Simulation summary

According to PBEsol + harmonic transition-state theory on rescaled r²SCAN geometries and vibrations, interstitial oxygen (O_{i}) diffusion in Cu in Fm-3m (O2 atmosphere at 1 bar, treated as a dilute solid solution with no compound precipitation) (remark: the same calculation in r2SCAN missed its lab check on diffusivities) has a base-10 logarithm of the permeability in atoms per meter per second at 100 °C of 6.3, a base-10 logarithm of the permeability in atoms per meter per second at 400 °C of 11.5 and a base-10 logarithm of the permeability in atoms per meter per second at 800 °C of 14.0.
At the PBEsol + harmonic transition-state theory on rescaled RPBE geometries and vibrations level, interstitial hydrogen (H_{i}) diffusion in Ni in Fm-3m (1 bar H2 atmosphere, ferromagnetically ordered, over-barrier hopping only, extrapolated from the dilute regime assuming no compound forms) (remark: the same calculation in RPBE missed its lab check on activation energies) shows a base-10 logarithm of the permeability in atoms per meter per second at 400 °C of 16.4 and a base-10 logarithm of the permeability in atoms per meter per second at 800 °C of 17.6.
According to PBEsol + harmonic transition-state theory on rescaled r²SCAN geometries and vibrations, interstitial argon (Ar_{i}) diffusion in NTi in Fm-3m (at rest Ar takes a site of N and pushes that atom out, under 1 bar of Ar, as if the solution stayed dilute and no compound formed) (remark: not checked against measurements; the small cell strains the interstitial, raising its energy; the small cell strains the saddle, raising its energy) has a base-10 logarithm of the permeability in atoms per meter per second at 100 °C of -200.6, a base-10 logarithm of the permeability in atoms per meter per second at 400 °C of -104.4 and a base-10 logarithm of the permeability in atoms per meter per second at 800 °C of -59.8.
According to PBEsol + harmonic transition-state theory on rescaled r²SCAN geometries and vibrations, interstitial argon (Ar_{i}) diffusion in AlRu in Pm-3m (at 1 bar Ar, assuming a dilute solution and no compound formation) (remark: not checked against measurements; the small cell strains the interstitial, raising its energy; the small cell strains the saddle, raising its energy; the barrier differs much at the rougher settings that chose the path; rough, as the barrier is comparable to kT) has a base-10 logarithm of the permeability in atoms per meter per second at 100 °C of -138.2, a base-10 logarithm of the permeability in atoms per meter per second at 400 °C of -69.7 and a base-10 logarithm of the permeability in atoms per meter per second at 800 °C of -37.9.
At the RPBE + harmonic transition-state theory on rescaled r²SCAN geometries and vibrations level, interstitial argon (Ar_{i}) diffusion in Al2Cu in I4/mcm ([001] direction (fastest transport), Ar partial pressure 1 bar, extrapolated from infinite dilution, compounds not considered) (remark: not checked against measurements; the small cell strains the interstitial, raising its energy; the small cell strains the saddle, raising its energy; one saddle of the network is mostly a move of host atoms, with an assumed prefactor) shows a base-10 logarithm of the permeability in atoms per meter per second at 100 °C of -67.7, a base-10 logarithm of the permeability in atoms per meter per second at 400 °C of -30.9 and a base-10 logarithm of the permeability in atoms per meter per second at 800 °C of -13.8.
According to PBEsol + harmonic transition-state theory on rescaled r²SCAN geometries and vibrations, H migration by the interstitial mechanism in RhAl in Pm-3m (no tunneling, under 1 bar of H2, as if the solution stayed dilute and no compound formed) (remark: not checked against measurements) has a base-10 logarithm of the permeability in atoms per meter per second at 100 °C of -1.6, a base-10 logarithm of the permeability in atoms per meter per second at 400 °C of 7.8 and a base-10 logarithm of the permeability in atoms per meter per second at 800 °C of 12.2.
According to r²SCAN+rVV10 + harmonic transition-state theory on rescaled r²SCAN geometries and vibrations, interstitial chlorine (Cl_{i}) diffusion in Al2Pt in Fm-3m (p(HCl) = p(H2) = 1 bar, assuming a dilute solution and no compound formation) (remark: not checked against measurements; a lower, broken-up form of the interstitial isn't counted; an unconverged hop may be higher; the barrier differs much at the rougher settings that chose the path) has a base-10 logarithm of the permeability in atoms per meter per second at 100 °C of -29.5, a base-10 logarithm of the permeability in atoms per meter per second at 400 °C of -8.4 and a base-10 logarithm of the permeability in atoms per meter per second at 800 °C of 1.5.
According to RPBE + harmonic transition-state theory on rescaled r²SCAN geometries and vibrations, interstitial sulfur (S_{i}) diffusion in AlIr in Pm-3m (S2 atmosphere at 1 bar, treated as a dilute solid solution with no compound precipitation) (remark: not checked against measurements; the real crystal is probably full of vacancies, unlike this ideal one; the small cell strains the interstitial, raising its energy; the small cell strains the saddle, raising its energy) has a base-10 logarithm of the permeability in atoms per meter per second at 100 °C of -69.1, a base-10 logarithm of the permeability in atoms per meter per second at 400 °C of -30.6 and a base-10 logarithm of the permeability in atoms per meter per second at 800 °C of -12.7.
According to RPBE + harmonic transition-state theory on rescaled r²SCAN geometries and vibrations, interstitial oxygen (O_{i}) diffusion in Rh in Fm-3m (O2 atmosphere at 1 bar, treated as a dilute solid solution with no compound precipitation) (remark: the same calculation in r2SCAN missed its lab check on diffusivities) has a base-10 logarithm of the permeability in atoms per meter per second at 100 °C of -20.2, a base-10 logarithm of the permeability in atoms per meter per second at 400 °C of -3.2 and a base-10 logarithm of the permeability in atoms per meter per second at 800 °C of 4.7.
According to r²SCAN + harmonic transition-state theory, interstitial carbon (C_{i}) diffusion in Ti in P63/mmc (direction of maximum diffusivity, lying in (001), in 1 bar CH4 + 1 bar H2, extrapolated from the dilute limit ignoring compound formation) (remark: this method missed its lab check on diffusivities; beyond the dilute limit, so only a formal value) has a base-10 logarithm of the permeability in atoms per meter per second at 100 °C of 14.8, a base-10 logarithm of the permeability in atoms per meter per second at 400 °C of 20.7 and a base-10 logarithm of the permeability in atoms per meter per second at 800 °C of 23.7.
According to r²SCAN + harmonic transition-state theory, interstitial fluorine (F_{i}) diffusion in NW in Pm-3m (at rest F takes a site of N and pushes that atom out, under 1 bar each of HF and H2, as if the solution stayed dilute and no compound formed) (remark: not checked against measurements; the lowest interstitial has a host atom off its site, which may take a high barrier to reach; in the undisturbed crystal it would dissolve less, bind to vacancies much more strongly and perhaps move faster; a lower path may have been missed; reaching this path from the most stable site may cost more) has a base-10 logarithm of the permeability in atoms per meter per second at 100 °C of -67.2, a base-10 logarithm of the permeability in atoms per meter per second at 400 °C of -29.5 and a base-10 logarithm of the permeability in atoms per meter per second at 800 °C of -11.9.
At the PBEsol + harmonic transition-state theory on rescaled r²SCAN geometries and vibrations level, interstitial fluorine (F_{i}) diffusion in Ir in Fm-3m (F2 atmosphere at 1 bar, treated as a dilute solid solution with no compound precipitation) (remark: not checked against measurements) shows a base-10 logarithm of the permeability in atoms per meter per second at 100 °C of -61.4, a base-10 logarithm of the permeability in atoms per meter per second at 400 °C of -25.8 and a base-10 logarithm of the permeability in atoms per meter per second at 800 °C of -9.3.
According to r²SCAN+rVV10 + harmonic transition-state theory on rescaled r²SCAN geometries and vibrations, interstitial oxygen (O_{i}) diffusion in Au in Fm-3m (p(H2O) = p(H2) = 1 bar, assuming a dilute solution and no compound formation) (remark: the same calculation in r2SCAN missed its lab check on diffusivities) has a base-10 logarithm of the permeability in atoms per meter per second at 100 °C of -33.1, a base-10 logarithm of the permeability in atoms per meter per second at 400 °C of -9.0 and a base-10 logarithm of the permeability in atoms per meter per second at 800 °C of 2.3.
At the r²SCAN + harmonic transition-state theory level, interstitial carbon (C_{i}) diffusion in Ta in Im-3m (p(CH4) = p(H2) = 1 bar, assuming a dilute solution and no compound formation) (remark: this method missed its lab check on diffusivities; beyond the dilute limit, so only a formal value) shows a base-10 logarithm of the permeability in atoms per meter per second at 100 °C of 11.0, a base-10 logarithm of the permeability in atoms per meter per second at 400 °C of 18.5 and a base-10 logarithm of the permeability in atoms per meter per second at 800 °C of 22.2.
According to r²SCAN + harmonic transition-state theory, interstitial hydrogen (H_{i}) diffusion in O2Ru in P42/mnm (without tunneling correction, parallel to [001] (fastest direction), H2 pressure of 1 bar, dilute-solution approximation, ignoring compound precipitation) (remark: not checked against measurements; run without spin, though r2SCAN would give the crystal moments; beyond the dilute limit, so only a formal value) has a base-10 logarithm of the permeability in atoms per meter per second at 100 °C of 10.7.
At the r²SCAN+rVV10 + harmonic transition-state theory on rescaled r²SCAN geometries and vibrations level, interstitial sulfur (S_{i}) diffusion in AlCo in Pm-3m (p(H2S) = p(H2) = 1 bar, assuming a dilute solution and no compound formation) (remark: not checked against measurements; run without spin, though r2SCAN would give the crystal moments; the small cell strains the interstitial, raising its energy; the small cell strains the saddle, raising its energy) shows a base-10 logarithm of the permeability in atoms per meter per second at 100 °C of -70.0, a base-10 logarithm of the permeability in atoms per meter per second at 400 °C of -30.0 and a base-10 logarithm of the permeability in atoms per meter per second at 800 °C of -11.3.
According to RPBE + harmonic transition-state theory on rescaled r²SCAN geometries and vibrations, interstitial nitrogen (N_{i}) diffusion in IrSi in Pnma (fastest diffusion direction [010], 1 bar N2, dilute limit assumed, compound formation neglected) (remark: not checked against measurements; reaching this path from the most stable site may cost more) has a base-10 logarithm of the permeability in atoms per meter per second at 100 °C of -26.2, a base-10 logarithm of the permeability in atoms per meter per second at 400 °C of -6.7 and a base-10 logarithm of the permeability in atoms per meter per second at 800 °C of 2.4.
According to PBEsol + harmonic transition-state theory on rescaled r²SCAN geometries and vibrations, interstitial nitrogen (N_{i}) diffusion in Hf in P63/mmc (along the fastest axis, almost isotropic, N2 pressure of 1 bar, dilute-solution approximation, compound formation neglected) (remark: the same calculation in r2SCAN missed its lab check on diffusivities; beyond the dilute limit, so only a formal value) has a base-10 logarithm of the permeability in atoms per meter per second at 100 °C of 36.4, a base-10 logarithm of the permeability in atoms per meter per second at 400 °C of 28.3 and a base-10 logarithm of the permeability in atoms per meter per second at 800 °C of 24.6.
At the r²SCAN + harmonic transition-state theory level, N migration by the interstitial mechanism in NiAl in Pm-3m (under 1 bar each of NH3 and H2, as if the solution stayed dilute and no compound formed) (remark: not checked against measurements) shows a base-10 logarithm of the permeability in atoms per meter per second at 100 °C of -12.1, a base-10 logarithm of the permeability in atoms per meter per second at 400 °C of 3.9 and a base-10 logarithm of the permeability in atoms per meter per second at 800 °C of 11.5.
At the PBEsol + harmonic transition-state theory on rescaled r²SCAN geometries and vibrations level, B migration by the interstitial mechanism in Al3Sc in Pm-3m (under 1 bar each of B2H6 and H2, as if the solution stayed dilute and no compound formed) (remark: not checked against measurements; beyond the dilute limit, so only a formal value) shows a base-10 logarithm of the permeability in atoms per meter per second at 800 °C of 13.5.
At the PBEsol + harmonic transition-state theory on rescaled r²SCAN geometries and vibrations level, interstitial chlorine (Cl_{i}) diffusion in Al3Ru2 in I4/mmm (direction of maximum diffusivity, lying in (001), in 1 bar HCl + 1 bar H2, extrapolated from the dilute limit ignoring compound formation) (remark: not checked against measurements; reaching this path from the most stable site may cost more) shows a base-10 logarithm of the permeability in atoms per meter per second at 100 °C of -70.0, a base-10 logarithm of the permeability in atoms per meter per second at 400 °C of -31.3 and a base-10 logarithm of the permeability in atoms per meter per second at 800 °C of -13.3.
According to RPBE + harmonic transition-state theory on rescaled r²SCAN geometries and vibrations, Cl migration by the interstitial mechanism in OsAl in Pm-3m (under 1 bar each of HCl and H2, as if the solution stayed dilute and no compound formed) (remark: not checked against measurements; the small cell strains the saddle, raising its energy; the barrier differs much at the rougher settings that chose the path) has a base-10 logarithm of the permeability in atoms per meter per second at 100 °C of -89.3, a base-10 logarithm of the permeability in atoms per meter per second at 400 °C of -41.8 and a base-10 logarithm of the permeability in atoms per meter per second at 800 °C of -19.7.
At the PBEsol + harmonic transition-state theory on rescaled r²SCAN geometries and vibrations level, interstitial fluorine (F_{i}) diffusion in NiSi in Pnma (via kick-out of Si by F, along the fastest direction [010], p(HF) = p(H2) = 1 bar, assuming a dilute solution and no compound formation) (remark: not checked against measurements) shows a base-10 logarithm of the permeability in atoms per meter per second at 100 °C of -37.4, a base-10 logarithm of the permeability in atoms per meter per second at 400 °C of -12.8 and a base-10 logarithm of the permeability in atoms per meter per second at 800 °C of -1.3.
According to r²SCAN+rVV10 + harmonic transition-state theory on rescaled r²SCAN geometries and vibrations, O migration by the interstitial mechanism in AuAl2 in Fm-3m (under 1 bar each of H2O and H2, as if the solution stayed dilute and no compound formed) (remark: not checked against measurements) has a base-10 logarithm of the permeability in atoms per meter per second at 100 °C of 11.6, a base-10 logarithm of the permeability in atoms per meter per second at 400 °C of 15.6 and a base-10 logarithm of the permeability in atoms per meter per second at 800 °C of 17.6.
According to RPBE + harmonic transition-state theory on rescaled r²SCAN geometries and vibrations, interstitial nitrogen (N_{i}) diffusion in Pt in Fm-3m (p(NH3) = p(H2) = 1 bar, assuming a dilute solution and no compound formation) (remark: the same calculation in r2SCAN missed its lab check on diffusivities; run without spin, though r2SCAN would give the crystal moments) has a base-10 logarithm of the permeability in atoms per meter per second at 100 °C of -35.4, a base-10 logarithm of the permeability in atoms per meter per second at 400 °C of -9.0 and a base-10 logarithm of the permeability in atoms per meter per second at 800 °C of 3.5.
At the r²SCAN+rVV10 + harmonic transition-state theory on rescaled r²SCAN geometries and vibrations level, interstitial chlorine (Cl_{i}) diffusion in NZr in Fm-3m (at rest Cl takes a site of N and pushes that atom out, under 1 bar each of HCl and H2, as if the solution stayed dilute and no compound formed) (remark: not checked against measurements; the small cell strains the interstitial, raising its energy; the small cell strains the saddle, raising its energy) shows a base-10 logarithm of the permeability in atoms per meter per second at 100 °C of -111.5, a base-10 logarithm of the permeability in atoms per meter per second at 400 °C of -54.2 and a base-10 logarithm of the permeability in atoms per meter per second at 800 °C of -27.6.
According to r²SCAN + harmonic transition-state theory, interstitial oxygen (O_{i}) diffusion in Al3Ti in I4/mmm (fast-diffusion direction, little anisotropy, H2O/H2 atmosphere at 1 bar per gas, dilute-limit model excluding compound formation) (remark: not checked against measurements; beyond the dilute limit, so only a formal value) has a base-10 logarithm of the permeability in atoms per meter per second at 400 °C of 17.7 and a base-10 logarithm of the permeability in atoms per meter per second at 800 °C of 19.0.
At the PBEsol + harmonic transition-state theory on rescaled r²SCAN geometries and vibrations level, O migration by the interstitial mechanism in Ti2AlC in P63/mmc (in the fastest direction, within the (001) plane, under 1 bar each of H2O and H2, as if the solution stayed dilute and no compound formed) (remark: not checked against measurements; one saddle of the network is mostly a move of host atoms, with an assumed prefactor; reaching this path from the most stable site may cost more; beyond the dilute limit, so only a formal value) shows a base-10 logarithm of the permeability in atoms per meter per second at 100 °C of 22.6, a base-10 logarithm of the permeability in atoms per meter per second at 400 °C of 21.6 and a base-10 logarithm of the permeability in atoms per meter per second at 800 °C of 21.3.
According to PBEsol + harmonic transition-state theory on rescaled r²SCAN geometries and vibrations, interstitial oxygen (O_{i}) diffusion in Ag in Fm-3m (p(H2O) = p(H2) = 1 bar, assuming a dilute solution and no compound formation) (remark: the same calculation in r2SCAN missed its lab check on diffusivities) has a base-10 logarithm of the permeability in atoms per meter per second at 100 °C of -22.8, a base-10 logarithm of the permeability in atoms per meter per second at 400 °C of -3.4 and a base-10 logarithm of the permeability in atoms per meter per second at 800 °C of 5.8.
At the r²SCAN+rVV10 + harmonic transition-state theory on rescaled r²SCAN geometries and vibrations level, H migration by the interstitial mechanism in Mo3Al in Pm-3n (no tunneling, under 1 bar of H2, as if the solution stayed dilute and no compound formed) (remark: not checked against measurements) shows a base-10 logarithm of the permeability in atoms per meter per second at 100 °C of 7.9, a base-10 logarithm of the permeability in atoms per meter per second at 400 °C of 12.8 and a base-10 logarithm of the permeability in atoms per meter per second at 800 °C of 15.1.
According to RPBE + harmonic transition-state theory on rescaled r²SCAN geometries and vibrations, interstitial hydrogen (H_{i}) diffusion in CZr in Fm-3m (over-barrier hopping only, P_H2 = 1 bar, extrapolated from the dilute limit, compound precipitation ignored) (remark: not checked against measurements) has a base-10 logarithm of the permeability in atoms per meter per second at 100 °C of 0.0, a base-10 logarithm of the permeability in atoms per meter per second at 400 °C of 8.4 and a base-10 logarithm of the permeability in atoms per meter per second at 800 °C of 12.3.
At the RPBE + harmonic transition-state theory on rescaled r²SCAN geometries and vibrations level, interstitial carbon (C_{i}) diffusion in V in Im-3m (p(CH4) = p(H2) = 1 bar, assuming a dilute solution and no compound formation) (remark: the same calculation in r2SCAN missed its lab check on diffusivities; run without spin, though r2SCAN would give the crystal moments; beyond the dilute limit, so only a formal value) shows a base-10 logarithm of the permeability in atoms per meter per second at 100 °C of 12.0, a base-10 logarithm of the permeability in atoms per meter per second at 400 °C of 19.0 and a base-10 logarithm of the permeability in atoms per meter per second at 800 °C of 22.6.